Simulation summary

Calculations on a Cl–Ti defect pair (Cl_C–Ti_Si) in 4H-silicon carbide (4H, charge state +1, spin 1, kk configuration on C and Si sites, near-Cs symmetry) with DD-PBE0 on HSE06 geometries (remark: the ground state is unsure) yield a spin population summed over all C atoms of 0.37 electrons, a spin population summed over all Cl atoms of 0.05 electrons, a spin population summed over all Si atoms of 0.85 electrons and a spin population summed over all Ti atoms of 0.72 electrons.